{"compound": "HfO(SO4) (hafnium oxysulfate)", "space_group": "C2/c", "method": "r2SCAN", "mean Bader basin volume (Hf) [Å³]": 10.3, "mean Bader basin volume (S) [Å³]": 3.4, "mean Bader basin volume (O) [Å³]": 16.2}
{"compound": "RhPt9Cu2", "space_group": "P4/mmm", "method": "r2SCAN", "mean Bader basin volume (Rh) [Å³]": 13.3, "mean Bader basin volume (Pt) [Å³]": 15.8, "mean Bader basin volume (Cu) [Å³]": 9.9}
{"compound": "Sr2MnSnCl8", "space_group": "P2/m", "method": "r2SCAN+U+rVV10", "mean Bader basin volume (Sr) [Å³]": 18.7, "mean Bader basin volume (Mn) [Å³]": 11.7, "mean Bader basin volume (Sn) [Å³]": 23.1, "mean Bader basin volume (Cl) [Å³]": 33.6}
{"compound": "ThTl4Po4", "space_group": "C2/m", "method": "r2SCAN+rVV10", "mean Bader basin volume (Th) [Å³]": 25.7, "mean Bader basin volume (Tl) [Å³]": 34.7, "mean Bader basin volume (Po) [Å³]": 44.3}
{"compound": "BaPt2Se3", "space_group": "P41212", "method": "r2SCAN+rVV10", "mean Bader basin volume (Ba) [Å³]": 29.4, "mean Bader basin volume (Pt) [Å³]": 24.0, "mean Bader basin volume (Se) [Å³]": 27.6}
{"compound": "Rb3Be2PaO6", "space_group": "P-3m1", "method": "r2SCAN", "mean Bader basin volume (Rb) [Å³]": 26.2, "mean Bader basin volume (Be) [Å³]": 1.7, "mean Bader basin volume (Pa) [Å³]": 15.6, "mean Bader basin volume (O) [Å³]": 17.7}
{"compound": "CoPd7", "space_group": "I4/mmm", "method": "r2SCAN", "mean Bader basin volume (Co) [Å³]": 10.9, "mean Bader basin volume (Pd) [Å³]": 15.1}
{"compound": "LiAg5Br8", "space_group": "I-4", "method": "r2SCAN+rVV10", "mean Bader basin volume (Li) [Å³]": 4.0, "mean Bader basin volume (Ag) [Å³]": 18.9, "mean Bader basin volume (Br) [Å³]": 31.4}
{"compound": "La4SnBi2", "space_group": "I-42d", "method": "r2SCAN+rVV10", "mean Bader basin volume (La) [Å³]": 26.5, "mean Bader basin volume (Sn) [Å³]": 43.3, "mean Bader basin volume (Bi) [Å³]": 44.1}
{"compound": "Hf6NbRh5", "space_group": "Immm", "method": "r2SCAN", "mean Bader basin volume (Hf) [Å³]": 13.8, "mean Bader basin volume (Nb) [Å³]": 19.2, "mean Bader basin volume (Rh) [Å³]": 21.4}
{"compound": "Ba2Zn2F9", "space_group": "Pnma", "method": "r2SCAN", "mean Bader basin volume (Ba) [Å³]": 23.2, "mean Bader basin volume (Zn) [Å³]": 7.7, "mean Bader basin volume (F) [Å³]": 13.6}
{"compound": "C3H7O2N", "space_group": "P-1", "method": "r2SCAN+rVV10", "mean Bader basin volume (C) [Å³]": 7.1, "mean Bader basin volume (H) [Å³]": 5.6, "mean Bader basin volume (O) [Å³]": 15.6, "mean Bader basin volume (N) [Å³]": 17.1}
{"compound": "Sr2Pd3PtAs4", "space_group": "P-4m2", "method": "r2SCAN", "mean Bader basin volume (Sr) [Å³]": 18.1, "mean Bader basin volume (Pd) [Å³]": 19.8, "mean Bader basin volume (Pt) [Å³]": 22.9, "mean Bader basin volume (As) [Å³]": 20.4}
{"compound": "Sr2ScO3Cl", "space_group": "P4/nmm", "method": "r2SCAN", "mean Bader basin volume (Sr) [Å³]": 17.2, "mean Bader basin volume (Sc) [Å³]": 8.4, "mean Bader basin volume (O) [Å³]": 15.4, "mean Bader basin volume (Cl) [Å³]": 28.5}
{"compound": "RaSe3", "space_group": "P-421m", "method": "r2SCAN+rVV10", "mean Bader basin volume (Ra) [Å³]": 29.9, "mean Bader basin volume (Se) [Å³]": 29.9}
{"compound": "TmTe3", "space_group": "Cmcm", "method": "r2SCAN+rVV10", "mean Bader basin volume (Tm) [Å³]": 16.3, "mean Bader basin volume (Te) [Å³]": 33.6}